HF2⁻-induced splitting of Ti(OH)3-OTi(OH)3 (TiO2 model cluster) at its Ti–O bond under aqueous conditions, no extra explicit waters, [etchant] = 1 mol/L, route where the incoming group first coordinates the metal | ωB97M-V/C-PCM//B3LYP-D4 (remark: this method missed its lab check; includes the metal's uptake of water; the metal may hold too few waters; with so few waters the separated reactants lie too high, so the etchant seems too reactive; forms with a further bridge, which can be much lower, were left out) | ΔG of the reactant complex vs. separated reactants (25 °C): -7.8 kJ/mol | ΔG at 25 °C from the separated reactants to the first transition state (Ti–F bond formation with hydrogen transfer): -5.9 kJ/mol | relative free energy ΔG of IM1 at 25 °C (bond still intact, new ligand other than water at the metal centre, separated reactants taken as zero): -41.9 kJ/mol | G(TS2) − ΣG(isolated reactants) for the Ti–F bond-forming step at 25 °C: -21.6 kJ/mol | G(INT2) − G(separated reactants) at 25 °C (bond intact, new non-aqua ligand on the metal): -70.4 kJ/mol | free energy of the third transition state (Ti-O bond breaking) with respect to the isolated reactants at 25 °C: -18.6 kJ/mol
the aqueous cleavage of the Si-F bond of Si(OH)3-F by acid hydrolysis with H3O⁺, 2 further explicit waters, etchant at 1 mol/L, associative path | ωB97M-V/C-PCM//B3LYP-D4 (remark: this method missed its lab check; probably too high, as the hydronium must stay beside the bond) | ΔG of the reactant complex vs. separated reactants (25 °C): 21.9 kJ/mol | ΔG_TS1 relative to the sum of the isolated reactants (Si–O bond making, T = 25 °C): 62.5 kJ/mol | ΔG(separated reactants → intermediate adduct) at 25 °C: 63.4 kJ/mol | Gibbs free energy of TS2 (Si–F bond cleavage with 2 H transfers) relative to the separated reactants at 25 °C: 88.4 kJ/mol | ΔGPC relative to isolated reactants (T = 25 °C): 66.0 kJ/mol